First-principles data

Na4Sn5Bi3 (R3m)
functional: r2SCAN
magnetic moment: 0.0 μB per atom

K4TiS4 (potassium titanium sulfide) (P-43m, no. 215)
functional: PBE
magnetic moment: 0.0 μB per atom

Nd2Mn2CuGe4 (C222)
functional: r2SCAN
remark: 4f moments left out
magnetic moment: 0.9 μB per atom

intermetallic IrBi2 (P-31m, no. 162)
functional: r2SCAN
magnetic moment: 0.0 μB per atom

CrVO4 (Cmmm)
functional: r2SCAN
magnetic moment: 0.5 μB per atom

CeIrGe (cerium iridium germanide) (Pnma, no. 62)
functional: r2SCAN
magnetic moment: 0.3 μB per atom

KBiTe2 (potassium bismuth telluride) (R-3m, no. 166)
functional: PBE
magnetic moment: 0.0 μB per atom

Tl3GaF6 (thallium gallium fluoride) (R-3, no. 148)
functional: r²SCAN+rVV10
magnetic moment: 0.0 μB per atom

intermetallic Mn2MoAl (Fm-3m, no. 225)
functional: r2SCAN
magnetic moment: 1.3 μB per atom

Cr2CF2 (P-3m1, no. 164)
functional: r²SCAN+rVV10
magnetic moment: 0.0 μB per atom

Y2La2N2S3 (C2/m, no. 12)
functional: PBE
magnetic moment: 0.0 μB per atom

ordered CsBr0.5Cl0.5 (R-3m, no. 166)
functional: r2SCAN
magnetic moment: 0.0 μB per atom

Cu9Cs10Br6Cl14 (Cmm2, no. 35)
functional: r2SCAN
magnetic moment: 0.0 μB per atom

Zr4Ru4Rh3As6 (zirconium ruthenium rhodium arsenide) (I4/mmm, no. 139)
functional: PBE
magnetic moment: 0.0 μB per atom

NaH2P3O6F6 (C2/c, no. 15)
functional: PBE0
magnetic moment: 0.0 μB per atom

RbSbO3 (Cmmm, no. 65)
functional: r²SCAN+rVV10
magnetic moment: 0.0 μB per atom